Simulation summary

1. Mo3In (P4/mmm): HSE N(E) within ~0.2 eV of E_F 0.437 states/eV per atom, average electron speed at the Fermi level 4.517 10⁵ m/s
2. wolframite-type InVO4 (P2/c): DD-r2SCANH calculated smallest direct gap 3.314 eV